First-principles data

Crystal	System	Theory	Remark	Core-level C 1s binding-energy shift (relative to C bonded to 3 H and N in gaseous SiH(NMe2)3) [eV]
amorphous SiO2 with a surface OH density of 4.1 nm⁻²	C atom (in C2H6NSi; bonded to 2 H, N and Si) of the adsorbed product of the step O-SiH(NMe2)2* → O-SiH(NMeCH2)* + HNMe2 (earlier: SiH(NMe2)3 binds at O-H and loses NMe2 as HNMe2), coverage 0.69 per nm²	PBEsol ΔSCF on r²SCAN+rVV10 geometries	not checked against measurements; one small patch, and a learned potential made the glass; the surface is metastable, as it has a lower form; the product may have lower forms	-0.20